According to r2SCAN meta-GGA, Li2InGaS4 (I-4) has a volume of 21 Å³/atom. According to HSE12s, Nb5Mo3 (P4/mmm) (at 3 GPa) has a calculated band gap of 0.0 eV.